Computed values

| Formula | Symmetry | System | Method | Remark | Result |
|---|---|---|---|---|---|
| C28H22O2S4 | #14 | at p = 0.5 GPa | r2SCAN+D3(BJ) | without LO-TO splitting | maximum zone-center phonon frequency (no LO-TO splitting) 3247 cm-1 |
| Sr3Zn4Si2 | #12 | ε_biax = +1.5% in the (001) plane | SevenNet-0 (machine-learned potential) | - | elastic strain energy 2.138 meV atom⁻¹; average in-plane stress (tensile positive) 0.902 GPa |
| Sc5GeSeS4 | #12 | ε_biax = +2.4% in the (010) plane | MACE-MPA-0 (machine-learned potential) | - | volume per atom 21.1 Å3/atom |
| FeAu | #221 | - | r2SCAN | not the ground state; doubtful | ΔEf 0.20 eV/atom |